{"compound": "Cd2Pb3Sn3S8", "space_group": "#25", "method": "HSE", "remark": "doubtful: it includes the strain energy of another functional's geometry", "alloy formation enthalpy from the Pmm2 parent compounds Pb5Sn3S8 and Cd5Sn3S8 [meV per atom]": 9.273}